[PBE0-D3(BJ)//ωB97X-D3(BJ)] dipolar dissociation (DD) channel e⁻ + WO2Cl → O⁻ + [WOCl]⁺ + e⁻ (gas phase) (remark: not checked against measurements): thermochemical onset at 0 K = 14.09 eV
[ωB97M-V//ωB97X-D3(BJ)] the gas-phase dissociative electron attachment e⁻ + MoOF4 → MoOF3⁻ + F (remark: not checked against measurements): thermochemical onset at 0 K = 1.87 eV
[B2GP-PLYP-D3(BJ)//ωB97X-D3(BJ)] the gas-phase dissociative electron attachment e⁻ + HfCl(OMe) → Hf(OMe) + Cl⁻ (remark: not checked against measurements; the spin-orbit correction may lower a closed shell slightly too much): thermochemical onset at 0 K = 1.78 eV
[CCSD(T)//ωB97X-D3(BJ)] electron-induced loss of a singly charged hydrogen cation from gas-phase SiH2(CO) leaving neutral SiH(CO) and 2 free electrons (remark: not checked against measurements): thermochemical onset at 0 K = 16.61 eV
[r2SCAN-D4//ωB97X-D3(BJ)] gas-phase dissociative ionization e⁻ + tBuNHNH2 → NHtBu + NH2⁺ + 2 e⁻, parent molecule: tert-butylhydrazine: thermochemical onset at 0 K = 13.46 eV
[ωB97M-V//ωB97X-D3(BJ)] gas-phase negative ion formation via e⁻ + AlCl3 → AlCl2 + Cl⁻ (remark: not checked against measurements): thermochemical onset at 0 K = 1.42 eV
[ωB97M-V//ωB97X-D3(BJ)] process e⁻ + GaCl2(NC4H8) → GaCl2 + NC4H8⁻ (dissociative attachment, gas phase), ligand: pyrrolidino (remark: not checked against measurements): thermochemical onset at 0 K = 2.58 eV
[ωB97M-V//ωB97X-D3(BJ)] the gas-phase ion-pair formation e⁻ + HfCl3(NCO) → HfCl2(NCO)⁺ + Cl⁻ + e⁻ (remark: not checked against measurements): thermochemical onset at 0 K = 9.24 eV
[r2SCAN-D4//ωB97X-D3(BJ)] the gas-phase ion-pair formation e⁻ + Mo(CNMe) → Mo⁺ + CNMe⁻ (as loosely held pieces) + e⁻, CNMe: methyl isocyanide (remark: not checked against measurements; a ground state's spin is unsure): thermochemical onset at 0 K = 8.46 eV
[r2SCAN-D4//ωB97X-D3(BJ)] electron-induced loss of a singly charged fluorine cation from gas-phase TiF(OH)3 leaving neutral Ti(OH)3 and 2 free electrons (remark: not checked against measurements): thermochemical onset at 0 K = 23.58 eV
[PBE0-D3(BJ)//ωB97X-D3(BJ)] gas-phase dissociative ionization e⁻ + Co(C2Me2)(CO)(NO) → Co(C2Me2)(CO)⁺ + NO + 2 e⁻, C2Me2: 2-butyne (remark: not checked against measurements): thermochemical onset at 0 K = 8.22 eV
[ωB97M-V//ωB97X-D3(BJ)] the gas-phase dissociative ionization e⁻ + TaI5 → TaI4 + I⁺ + 2 e⁻ (remark: not checked against measurements; includes a large, rough spin-orbit shift): thermochemical onset at 0 K = 11.99 eV
[B2GP-PLYP-D3(BJ)//ωB97X-D3(BJ)] dissociative attachment of a free electron to PO2I (gas phase, products PO2⁻ and I) (remark: not checked against measurements): thermochemical onset at 0 K = -1.16 eV
[r2SCAN-D4//ωB97X-D3(BJ)] gas-phase dissociative electron attachment e⁻ + HNMe2 → CH2NHMe⁻ + H, parent molecule: dimethylamine (remark: not checked against measurements): thermochemical onset at 0 K = 4.32 eV
[r2SCAN-D4//ωB97X-D3(BJ)] the gas-phase dissociative electron attachment e⁻ + SnCl4(PH3) → SnCl3(PH3) + Cl⁻ (remark: not checked against measurements): thermochemical onset at 0 K = -0.21 eV
[ωB97M-V//ωB97X-D3(BJ)] gas-phase ion-pair formation e⁻ + GeCl2(OiPr) → GeCl2⁻ + OiPr⁺ (rearranged) + e⁻ (remark: not checked against measurements): thermochemical onset at 0 K = 5.84 eV